At the DFT-r2SCAN level, an O atom (bonded to 1 In and 2 Ga; 2.92 Å from the defect) at an O vacancy holding two H (charge +2; as one H on metal and a hydroxyl; the missing O was bonded to 1 In, 1 Ga and 1 Zn; nearest metals In at 2.0 Å, Ga at 2.0 Å, Zn at 2.5 Å, Zn at 2.9 Å and Ga at 2.9 Å) in a-InGaZnO4 (cooling rate 3 K/ps) (remark: such values missed their lab check; a learned potential made the glass) shows a quadrupole coupling C_Q of ¹⁷O of 5.02 MHz and a field-gradient asymmetry η of 0.58.